Relaxed structures from a DFT study of NH2 adsorbed on Mo(321) precovered with 6.3 I per nm²

They can include metastable forms and reference structures, such as a clean host or a free molecule. Learned potentials proposed many of the starting structures, and made any amorphous part.

A slab (H2I7Mo66N), relaxed in rev-vdW-DF2 with the first 30 atoms held:
76
Lattice="9.9571 0 0 -1.9914 11.1768 0 0 0 25" pbc="T T F"
Mo 0 0 6
Mo 7.966 1.863 6
Mo 5.974 3.726 6
Mo 3.983 5.588 6
Mo 1.991 7.451 6
Mo 0 9.314 6
Mo 2.987 0.532 6.841
Mo 0.996 2.395 6.841
Mo 8.961 4.258 6.841
Mo 6.97 6.121 6.841
Mo 4.978 7.983 6.841
Mo 2.987 9.846 6.841
Mo 5.974 1.065 7.683
Mo 3.983 2.927 7.683
Mo 1.991 4.79 7.683
Mo 0 6.653 7.683
Mo 7.966 8.516 7.683
Mo 5.974 10.379 7.683
Mo 8.961 1.597 8.525
Mo 6.97 3.46 8.525
Mo 4.978 5.322 8.525
Mo 2.987 7.185 8.525
Mo 0.996 9.048 8.525
Mo -0.996 10.911 8.525
Mo 3.983 0.266 9.366
Mo 1.991 2.129 9.366
Mo 0 3.992 9.366
Mo 7.966 5.854 9.366
Mo 5.974 7.717 9.366
Mo 3.983 9.58 9.366
Mo 6.977 0.806 10.213
Mo 4.988 2.653 10.226
Mo 3.003 4.525 10.229
Mo 1.009 6.39 10.206
Mo -0.971 8.262 10.21
Mo 7.004 10.119 10.209
Mo 0.044 1.317 11.045
Mo 6.012 5.029 11.042
Mo 7.993 3.181 11.067
Mo 4.022 6.891 11.055
Mo 2.043 8.755 11.079
Mo 0.061 10.642 11.066
Mo 3.007 1.88 11.92
Mo 0.984 3.723 11.879
Mo -0.986 5.603 11.863
Mo 7.013 7.452 11.88
Mo 4.998 9.294 11.866
Mo 3.022 11.17 11.908
Mo 7.998 0.473 12.711
Mo 0.048 7.948 12.741
Mo 7.979 9.803 12.724
Mo 5.98 2.343 12.798
Mo 3.961 4.167 12.761
Mo 1.981 6.025 12.774
Mo 5.004 6.611 13.433
Mo 1.007 1.091 13.478
Mo 8.982 2.993 13.453
Mo 6.922 4.861 13.475
Mo 3.06 8.579 13.504
Mo 0.985 10.454 13.504
Mo -0.104 5.31 14.281
Mo 7.949 7.173 14.321
Mo 6.004 9.095 14.296
Mo 4.004 10.782 14.296
Mo 3.953 1.574 14.443
Mo 1.954 3.432 14.425
I 9.041 0.463 15.496
I 3.117 6.454 15.473
I 6.254 3.231 15.598
I 0.087 8.707 15.566
N 2.955 2.509 16.052
H 2.378 1.895 16.635
H 3.478 3.129 16.68
I 6.578 7.756 16.74
I 0.178 4.215 16.779
I 2.967 11.05 16.818

A slab (H2I7Mo66N), relaxed in rev-vdW-DF2 with the first 30 atoms held:
76
Lattice="9.9571 0 0 -1.9914 11.1768 0 0 0 25" pbc="T T F"
Mo 0 0 6
Mo 7.966 1.863 6
Mo 5.974 3.726 6
Mo 3.983 5.588 6
Mo 1.991 7.451 6
Mo 0 9.314 6
Mo 2.987 0.532 6.841
Mo 0.996 2.395 6.841
Mo 8.961 4.258 6.841
Mo 6.97 6.121 6.841
Mo 4.978 7.983 6.841
Mo 2.987 9.846 6.841
Mo 5.974 1.065 7.683
Mo 3.983 2.927 7.683
Mo 1.991 4.79 7.683
Mo 0 6.653 7.683
Mo 7.966 8.516 7.683
Mo 5.974 10.379 7.683
Mo 8.961 1.597 8.525
Mo 6.97 3.46 8.525
Mo 4.978 5.322 8.525
Mo 2.987 7.185 8.525
Mo 0.996 9.048 8.525
Mo -0.996 10.911 8.525
Mo 3.983 0.266 9.366
Mo 1.991 2.129 9.366
Mo 0 3.992 9.366
Mo 7.966 5.854 9.366
Mo 5.974 7.717 9.366
Mo 3.983 9.58 9.366
Mo 6.987 0.795 10.225
Mo 4.993 2.661 10.214
Mo 3.016 4.519 10.219
Mo 1.012 6.385 10.202
Mo -0.976 8.253 10.201
Mo 6.998 10.111 10.215
Mo 0.034 1.321 11.043
Mo 0.055 10.638 11.047
Mo 7.991 3.182 11.074
Mo 6.019 5.027 11.077
Mo 4.035 6.884 11.053
Mo 2.042 8.751 11.073
Mo 3.013 1.865 11.887
Mo 0.984 3.712 11.878
Mo -0.978 5.594 11.904
Mo 6.993 7.43 11.873
Mo 4.987 9.288 11.92
Mo 3.012 11.171 11.887
Mo 7.989 0.477 12.736
Mo 2.019 6.052 12.717
Mo 0.059 7.981 12.716
Mo 7.987 9.807 12.705
Mo 6.016 2.355 12.781
Mo 3.992 4.182 12.756
Mo 0.975 1.015 13.449
Mo 9.038 3.01 13.485
Mo 6.978 4.806 13.543
Mo 4.95 6.58 13.518
Mo 3.061 8.554 13.474
Mo 0.99 10.428 13.505
Mo 3.856 1.529 14.348
Mo 0.011 5.411 14.276
Mo 7.937 7.225 14.255
Mo 5.987 9.011 14.286
Mo 3.917 10.97 14.296
Mo 1.939 3.42 14.374
I 9.335 0 15.517
I 2.803 5.891 15.525
I 0.098 8.565 15.611
I 6.173 2.3 15.698
N 2.836 2.272 16.02
I 6.454 6.019 16.229
I -0.267 3.66 16.427
H 2.168 1.653 16.486
I 4.128 9.339 16.555
H 3.332 2.807 16.739

A slab (H2I7Mo66N), relaxed in rev-vdW-DF2 with the first 30 atoms held:
76
Lattice="9.9571 0 0 -1.9914 11.1768 0 0 0 25" pbc="T T F"
Mo 0 0 6
Mo 7.966 1.863 6
Mo 5.974 3.726 6
Mo 3.983 5.588 6
Mo 1.991 7.451 6
Mo 0 9.314 6
Mo 2.987 0.532 6.841
Mo 0.996 2.395 6.841
Mo 8.961 4.258 6.841
Mo 6.97 6.121 6.841
Mo 4.978 7.983 6.841
Mo 2.987 9.846 6.841
Mo 5.974 1.065 7.683
Mo 3.983 2.927 7.683
Mo 1.991 4.79 7.683
Mo 0 6.653 7.683
Mo 7.966 8.516 7.683
Mo 5.974 10.379 7.683
Mo 8.961 1.597 8.525
Mo 6.97 3.46 8.525
Mo 4.978 5.322 8.525
Mo 2.987 7.185 8.525
Mo 0.996 9.048 8.525
Mo -0.996 10.911 8.525
Mo 3.983 0.266 9.366
Mo 1.991 2.129 9.366
Mo 0 3.992 9.366
Mo 7.966 5.854 9.366
Mo 5.974 7.717 9.366
Mo 3.983 9.58 9.366
Mo 6.997 0.801 10.228
Mo 4.991 2.658 10.2
Mo 3.003 4.53 10.234
Mo 1.018 6.38 10.201
Mo -0.975 8.253 10.212
Mo 6.986 10.107 10.218
Mo 4.025 6.912 11.034
Mo 2.043 8.758 11.044
Mo 0.035 10.635 11.034
Mo 0.047 1.309 11.071
Mo 7.996 3.174 11.068
Mo 6.019 5.02 11.076
Mo 2.997 1.868 11.911
Mo 1 3.738 11.891
Mo -0.99 5.571 11.888
Mo 6.997 7.43 11.896
Mo 5.011 9.325 11.907
Mo 2.978 11.166 11.869
Mo 3.981 4.218 12.726
Mo 0.078 7.965 12.656
Mo 7.989 0.464 12.772
Mo 5.934 2.33 12.752
Mo 2.022 6.076 12.78
Mo 7.997 9.799 12.777
Mo 5.019 6.689 13.449
Mo 1.024 1.106 13.468
Mo 8.949 2.935 13.468
Mo 6.97 4.778 13.542
Mo 2.997 8.501 13.471
Mo 1.067 10.398 13.454
Mo 8.075 7.152 14.247
Mo 3.927 1.653 14.347
Mo -0.061 5.447 14.331
Mo 1.894 3.368 14.362
Mo 5.875 9.019 14.382
Mo 3.999 10.831 14.387
I 7.002 2.208 15.434
I 2.013 6.954 15.628
I -1.66 9.681 15.652
I 6.128 6.179 16.062
N 4.967 9.876 16.075
I 1.764 10.79 16.276
I 3.671 3.381 16.552
I 0.055 3.869 16.64
H 4.36 9.281 16.646
H 5.519 10.462 16.706

A slab (H2I7Mo66N), relaxed in rev-vdW-DF2 with the first 30 atoms held:
76
Lattice="9.9571 0 0 -1.9914 11.1768 0 0 0 25" pbc="T T F"
Mo 0 0 6
Mo 7.966 1.863 6
Mo 5.974 3.726 6
Mo 3.983 5.588 6
Mo 1.991 7.451 6
Mo 0 9.314 6
Mo 2.987 0.532 6.841
Mo 0.996 2.395 6.841
Mo 8.961 4.258 6.841
Mo 6.97 6.121 6.841
Mo 4.978 7.983 6.841
Mo 2.987 9.846 6.841
Mo 5.974 1.065 7.683
Mo 3.983 2.927 7.683
Mo 1.991 4.79 7.683
Mo 0 6.653 7.683
Mo 7.966 8.516 7.683
Mo 5.974 10.379 7.683
Mo 8.961 1.597 8.525
Mo 6.97 3.46 8.525
Mo 4.978 5.322 8.525
Mo 2.987 7.185 8.525
Mo 0.996 9.048 8.525
Mo -0.996 10.911 8.525
Mo 3.983 0.266 9.366
Mo 1.991 2.129 9.366
Mo 0 3.992 9.366
Mo 7.966 5.854 9.366
Mo 5.974 7.717 9.366
Mo 3.983 9.58 9.366
Mo 7.003 0.803 10.225
Mo 4.995 2.649 10.2
Mo 3.003 4.521 10.226
Mo 1.003 6.373 10.194
Mo -0.985 8.251 10.22
Mo 6.99 10.111 10.211
Mo 8.014 3.189 11.044
Mo 4.001 6.903 11.04
Mo 0.033 10.635 11.035
Mo 0.054 1.321 11.081
Mo 6.023 5.032 11.062
Mo 2.036 8.736 11.066
Mo 3.035 1.848 11.905
Mo 1.018 3.721 11.899
Mo -0.963 5.572 11.931
Mo 6.962 7.454 11.879
Mo 4.997 9.297 11.88
Mo 2.999 11.145 11.876
Mo 8.031 0.51 12.696
Mo 5.967 2.36 12.729
Mo 4.034 4.217 12.738
Mo -0.019 7.955 12.69
Mo 1.996 6.067 12.786
Mo 7.994 9.803 12.781
Mo 5.031 6.655 13.445
Mo 1.055 10.368 13.445
Mo 1.039 1.053 13.505
Mo 7.005 4.825 13.479
Mo 2.938 8.416 13.544
Mo 8.983 2.979 13.56
Mo 4.036 10.775 14.207
Mo 2.037 3.333 14.312
Mo 7.963 7.126 14.323
Mo 5.875 9.122 14.332
Mo 3.966 1.621 14.378
Mo 0.014 5.447 14.385
N 2.13 6.814 14.848
I 6.898 1.968 15.417
H 1.441 7.319 15.424
H 2.772 6.315 15.477
I 7.964 10.549 15.635
I 5.544 7.044 16.215
I 1.976 10.427 16.167
I 0.061 3.357 16.305
I 3.711 3.397 16.611
I -0.652 6.989 16.795
